Computed values

a tunnelling model on r2SCAN (our DFT code, unrelaxed) gives Ga_Ge on the film side of the a-Ti₀.₅₀(Si,Ge)0.50/Si₀.₅Ge₀.₅ contact (sample 4, site 3, neighbors: 4 Ti + 2 Ge + 1 Si) a log10 of the contact resistivity in Ω cm² of -9.06.
a tunnelling model on r2SCAN (our DFT code, on VASP's structure) gives B for Si in plane 3 (site 2, with 4 Si as neighbours) at a contact of amorphous Ti0.50Si0.50 on Si, sample 10 a log10 of the contact resistivity in Ω cm² of -9.21.
a tunnelling model on HSE06+SOC gives a-Ti₀.₅₀Si₀.₅₀/Si (wide contact sample 5, dopant: P_Si, plane 4, site 7, NN: 4 Si) a log10 of the contact resistivity in Ω cm² of -9.36.
a tunnelling model on HSE06+SOC predicts that phosphorus in place of germanium at site 5, coordinated to 3 Ti and 2 Si, inside the amorphous Ti₀.₃₃(Si,Ge)0.67 layer contacting the Si₀.₅Ge₀.₅ substrate (sample 3) has a log10 of the contact resistivity in Ω cm² of -8.84.
a tunnelling model on HSE06+SOC gives S for Si in plane 1 (site 1, with 2 Ti, 2 Ge and 1 Si as neighbours) at a contact of amorphous Ti0.50(Si,Ge)0.50 on Si0.5Ge0.5, sample 10 a log10 of the contact resistivity in Ω cm² of -9.01.
a tunnelling model on r2SCAN (VASP, relaxed) predicts that a-Ti₀.₅₀Si₀.₅₀/Si contact sample 23 with interstitial Sn in the film (site 1, neighbors: 4 Ti, 5 Si) has a log10 of the contact resistivity in Ω cm² of -9.36.
a tunnelling model on HSE06+SOC predicts that B substituting for Ge in the amorphous Ti₀.₅₀(Si,Ge)0.50 contact film on Si₀.₅Ge₀.₅ (site 5 with 2 Ti, 2 Ge and 2 Si neighbors, wide sample 9) has a log10 of the contact resistivity in Ω cm² of -8.95.
a tunnelling model on r2SCAN (VASP, relaxed) gives the amorphous Ti₀.₅₀(Si,Ge)0.50 contact to Si₀.₅Ge₀.₅ with Si replaced by C at film site 7 (neighbouring atoms 7 Ti, 2 Ge and 1 Si, wide sample 3) a log10 of the contact resistivity in Ω cm² of -8.96.